Simulation summary

Compound; Space group; Method; Remark; Magnetic moment [μB per atom]
Zn3GaS4Cl; P-4; r2SCAN+rVV10; -; 0.0
triclinic Bi2PtSe2; P1; r2SCAN; -; 0.0
rhombohedral ordered Mg0.25Zn0.75O; R3m; r2SCAN+rVV10; -; 0.0
monoclinic SiSeS; P2_1/c; vdW-DF3-opt2; -; 0.0
tetragonal MoSiSb; P4/nmm; r2SCAN; -; 0.0
BaYHO2; P3221; r2SCAN; -; 0.0
orthorhombic Sr3PbSe4; Cmcm; r2SCAN+rVV10; -; 0.0
BaLaAu3Zn; P21/m; r2SCAN; -; 0.0
monoclinic V2O5; P2_1/m; r2SCAN+D4; -; 0.0
orthorhombic Li3Ta8Os3Ir5Sn5Ge3; Pmm2; r2SCAN; -; 0.0
monoclinic Tl2Si2O7; C2/m; r2SCAN; -; 0.0
trigonal ordered Ba1.5Sr1.5Mn2CrO9; P321; r2SCAN; the magnetic order is undecided; 0.1
Ti2Si3Se; Cmcm; r2SCAN; -; 0.0
orthorhombic Ti4Al3Si; Pmma; r2SCAN; -; 0.0
cubic Na3SrNb4O12; Im-3; r2SCAN; -; 0.0
Ru4GaAl4Ge; P4mm; r2SCAN; -; 0.0
triclinic Ca4Ni3Sc(P2O7)4; P1; r2SCAN+U; the magnetic order is undecided; 0.1
tetragonal Ag2CuAsSe4; I-4; r2SCAN+rVV10; -; 0.0
triclinic Cs7In7Al2S16; P1; r2SCAN+rVV10; -; 0.0
cubic In3RhO6; Ia-3; r2SCAN; -; 0.0
Zr3C2Po; P63/mmc; r2SCAN; -; 0.0
monoclinic LiZr2N3; C2/c; r2SCAN; -; 0.0
trigonal Sr9Sn3O2; P-3m1; r2SCAN; -; 0.0
monoclinic Co2F5; C2/c; r2SCAN+U; -; 0.0